First-principles data

r2SCAN+rVV10 predicts that C8H10N14O4 (P-1) has a hole mass 19° off the bc-plane normal of 1.1 m_0, a hole effective mass along a direction 26° from [011] of 2.6 m_0 and a hole effective mass along a direction 9° from [11−1] of 7.5 m_0. r²SCAN gives HfAuSi (Pnma) a density of electronic states at εF of 0.38 per eV per atom. r²SCAN gives Hf1 Sc14 Ti1 (Amm2) a density of electronic states at εF of 0.88 per eV per atom. r2SCAN shifted to the HSE06 gap predicts that F8 Na2 Np1 (I4/mmm) has a RI (long-wavelength limit) of 1.60, a high-frequency dielectric constant of 2.58, a RI at 589 nm of 1.64, an optical birefringence (λ → ∞) of 0.042, a birefringence (λ = 589 nm) of 0.049 and an Abbe value of 27. r2SCAN+U+rVV10 gives RbMgMnBr5 (C2/c) a ΔE to next VB (same spin) of 0.00 eV. r²SCAN gives In3 Mg1 (P4/mmm) an unscreened free-electron (Drude) plasma energy of 8.59 eV, a minimum principal-axis bare plasma energy ħω_p,min of 7.78 eV, a lowest bulk plasmon energy of 11.23 eV, a plasmonic quality factor −ε1/ε2 at 633 nm of 2.5, a solar-weighted absorptance of an optically thick sample of 10 % and a VLT (10 nm film) of 15 %. r²SCAN gives V2MnNi9 (P4/mmm) a fractional change in magnetic moment per fractional change in volume of 0.45 and a bulk modulus under hydrostatic loading of 218 GPa. r²SCAN predicts that Al3 Co2 Y1 (Cmcm) has a plasma frequency of 2.89 eV, a r.m.s. Fermi speed of 2.89 ×10⁵ m/s, a product of resistivity and mean free path of 18.2 ×10⁻¹⁶ Ω m², a ħω_p,min of 2.87 eV, a highest plasma frequency ωp in any direction of 2.91 eV and a ρ0λ along the best axis of 16.2 ×10⁻¹⁶ Ω m².